With PET-MAD-S 1.6 (machine-learned potential), we obtain for Pb2CGe [R3m] a cell volume per atom of 25.3 Å^3/atom.